{"compound": "SiC", "space_group": "F-43m", "system": "in hydrostatic tension", "method": "DFT (PBEsol)", "remark": "not checked against measurements", "theoretical strength in hydrostatic tension at the first true-stress peak [GPa]": 38.9, "mean linear strain ε_eng at σ_peak [%]": 16}